{"compound": "Co4GaY", "space_group": "Cmmm", "method": "DFT-r2SCAN", "density [g/cm³]": 7.53, "energy above competing phases [meV/atom]": 19, "cohesive energy [eV/atom]": 4.55, "states at Fermi level [per eV per atom]": 0.50}
{"compound": "RbAg", "space_group": "Fm-3m", "method": "r²SCAN+rVV10", "density [g/cm³]": 3.57, "cohesive energy [eV/atom]": 1.71}
{"compound": "Co2Ta", "space_group": "I4/mmm", "method": "DFT-r2SCAN", "density [g/cm³]": 12.42, "cohesive energy [eV/atom]": 5.92, "states at Fermi level [per eV per atom]": 0.588, "observed": "Co2Ta (α, MgZn2 type, P63/mmc): density 12.73 g/cm³ (X-ray density, X-ray diffraction)"}
{"compound": "RbCu2VS4", "space_group": "Ama2", "method": "DFT-r2SCAN", "density [g/cm³]": 3.54, "energy above competing phases [meV/atom]": -19, "cohesive energy [eV/atom]": 4.11}
{"compound": "BaCaGe", "space_group": "Pnma", "method": "DFT-r2SCAN", "density [g/cm³]": 4.15, "energy above competing phases [meV/atom]": -36, "cohesive energy [eV/atom]": 3.38}
{"compound": "ordered SnSe0.5S0.5", "space_group": "Pmc2_1", "method": "DFT-PBE", "density [g/cm³]": 5.34, "energy above competing phases [meV/atom]": 5, "cohesive energy [eV/atom]": 3.45}
{"compound": "InMoTi2", "space_group": "Fm-3m", "method": "DFT-r2SCAN", "density [g/cm³]": 7.43, "energy above competing phases [meV/atom]": -2, "cohesive energy [eV/atom]": 4.55, "states at Fermi level [per eV per atom]": 0.70}
{"compound": "Co3NaO6", "space_group": "Cmcm", "method": "DFT-r2SCAN", "density [g/cm³]": 4.36, "energy above competing phases [meV/atom]": 4, "cohesive energy [eV/atom]": 4.58, "states at Fermi level [per eV per atom]": 0.06}
{"compound": "LiO6Si2Ti clinopyroxene", "space_group": "C2/c", "method": "DFT-r2SCAN", "density [g/cm³]": 3.23, "energy above competing phases [meV/atom]": 1, "cohesive energy [eV/atom]": 6.24}
{"compound": "AlLaPt2", "space_group": "Cmcm", "method": "DFT-r2SCAN", "density [g/cm³]": 11.21, "energy above competing phases [meV/atom]": -22, "cohesive energy [eV/atom]": 5.95, "states at Fermi level [per eV per atom]": 0.45}
{"compound": "HfCl2", "space_group": "Pnma", "method": "r²SCAN+D3", "density [g/cm³]": 6.31, "energy above competing phases [meV/atom]": 73}
{"compound": "H6Mg2Ru", "space_group": "Fm-3m", "method": "r²SCAN+rVV10", "density [g/cm³]": 3.62, "energy above competing phases [meV/atom]": -103, "cohesive energy [eV/atom]": 3.11}
{"compound": "AgCoF4", "space_group": "Cmcm", "method": "r²SCAN+U", "density [g/cm³]": 4.45, "energy above competing phases [meV/atom]": 64}
{"compound": "MnO4Si", "space_group": "Cmmm", "method": "r²SCAN+U", "density [g/cm³]": 4.78, "energy above competing phases [meV/atom]": 91}
{"compound": "Na2AuBi", "space_group": "Cmcm", "method": "r²SCAN+rVV10", "density [g/cm³]": 7.25, "energy above competing phases [meV/atom]": -18, "cohesive energy [eV/atom]": 2.56}
{"compound": "Ca2TiTcO6", "space_group": "P21/c", "method": "DFT-r2SCAN", "density [g/cm³]": 4.69, "energy above competing phases [meV/atom]": 2, "cohesive energy [eV/atom]": 6.15}